{"compound": "the first transition state in the aqueous cleavage of the Si-P bond of SiH2(OH)-PH2 (a cluster model of phosphorus-doped silicon) by F⁻", "system": "3 further explicit waters, etchant at 1 mol/L, associative path; at this point: Si-F forms", "method": "B3LYP-D4/C-PCM", "interatomic distance r(Si-P) for the bond to the departing group [Å]": 2.272, "imaginary frequency magnitude [cm^-1]": 126, "interatomic distance r(Si-F) for the developing bond [Å]": 2.211, "angle between the forming bond and the leaving-group bond [deg]": 82}
{"compound": "the second intermediate in the aqueous cleavage of the Si-P bond of SiH2(OH)-PH2 (a cluster model of phosphorus-doped silicon) by OH⁻", "system": "3 further explicit waters, etchant at 1 mol/L, associative path; at this point: with the bond broken and a new group on the center", "method": "B3LYP-D4/C-PCM", "interatomic distance r(Si-P) for the bond to the departing group [Å]": 4.017}